Calculated properties

formula & symmetry & case & theory & remark & result \\
\hline
Nb3C & Pmmn & sulfur interstitial defect (S_i) & r2SCAN & - & binding energy E_b of one inserted S atom -0.58 eV; relaxation volume of one S interstitial 16.9 Å^3; Δμ_tot of the cell upon incorporation of a single S atom 0.00 Bohr magnetons \\
Ti3SiN2 & P63/mmc & sulfur interstitial defect (S_i) & r2SCAN & with one N atom pushed out of its site, with the framework broken & binding energy E_b of one inserted S atom -1.76 eV \\
Sc5SiS4 & I4/m & native sulfur interstitial (S_i) & r2SCAN & with the framework broken & binding energy E_b of one inserted S atom -1.89 eV \\
Sc2O3 & R-3c & interstitial S & r2SCAN & - & binding energy E_b of one inserted S atom -4.45 eV; relaxation volume of one S interstitial 13.3 Å^3; Δμ_tot of the cell upon incorporation of a single S atom 0.00 Bohr magnetons \\
Hf3ZrN4 & P63/mmc & interstitial S & r2SCAN & with one N atom pushed out of its site, with the framework broken & binding energy E_b of one inserted S atom -4.71 eV \\
GaV2C MAX phase & - & sulfur interstitial defect (S_i) & r2SCAN & - & binding energy E_b of one inserted S atom -2.61 eV; relaxation volume of one S interstitial 19.6 Å^3; Δμ_tot of the cell upon incorporation of a single S atom 0.00 Bohr magnetons \\
Co2FeB & Pnma & sulfur interstitial defect (S_i) & r2SCAN & with one B atom pushed out of its site, with the framework broken & binding energy E_b of one inserted S atom -2.29 eV \\
La4Ni3Rh & Pmm2 & interstitial S & r2SCAN & - & binding energy E_b of one inserted S atom 2.68 eV; relaxation volume of one S interstitial 32.0 Å^3; Δμ_tot of the cell upon incorporation of a single S atom 0.00 Bohr magnetons \\
Ti3P-type Nb3Si & P42/n & sulfur interstitial defect (S_i) & r2SCAN & - & binding energy E_b of one inserted S atom 0.20 eV; relaxation volume of one S interstitial 15.6 Å^3; Δμ_tot of the cell upon incorporation of a single S atom 0.00 Bohr magnetons \\
Sc6Sb5Te & C2/m & sulfur interstitial defect (S_i) & r²SCAN+rVV10 & with the framework broken & binding energy E_b of one inserted S atom -0.88 eV \\
Sc3Ge2 & P4/mbm & sulfur interstitial defect (S_i) & r2SCAN & - & binding energy E_b of one inserted S atom 3.01 eV; relaxation volume of one S interstitial 11.6 Å^3; Δμ_tot of the cell upon incorporation of a single S atom 0.50 Bohr magnetons \\